[transition-state theory on rev-vdW-DF2//r2SCAN+rVV10 (no better than guessing on published processes)] clean Pt(111) compared with amorphous SiO2 with an OH density of 4.1 nm⁻², initial uptake of MoO2Br2 with no inhibitor, at 10 Pa precursor (remark: this method missed its lab check on sticking probabilities; first steps on ideal surfaces, not a film's selectivity; one patch of a glass that a learned potential made; the limits are for a further step that takes 1 s or no time; the slab has a lower form; this approach missed its lab check on selectivity): log10 uptake-rate ratio, Pt(111) over SiO2, at 250 °C (lower bound) = 3.3, log10 uptake-rate ratio, Pt(111) over SiO2, at 400 °C (lower bound) = 0.7, log10 uptake-rate ratio, Pt(111) over SiO2, at 550 °C (lower bound) = -1.6, log10(uptake rate on Pt(111) / uptake rate on SiO2) at 250 °C, upper limit = 6.5, log10(uptake rate on Pt(111) / uptake rate on SiO2) at 400 °C, upper limit = 6.0, log10(uptake rate on Pt(111) / uptake rate on SiO2) at 550 °C, upper limit = 5.3